According to DFT-PBE, orthorhombic NaLaZr2O6 in #44 ((001) biaxial strain, ε∥ = +3.6%, ε⊥ = 0) has a calculated energy gap of 3.50 eV.
According to HSEsol, rutile NbO2 in #136 has a calculated energy gap of 0.00 eV. In the lab, NbO2 (I41/a) shows a band gap of 0.88 eV.
At the PBE0@PBE level, cubic Mg3PbF8 in #221 shows a calculated energy gap of 6.30 eV.
According to DFT-PBEsol, a sheet of NbNBr has a calculated energy gap of 0.00 eV.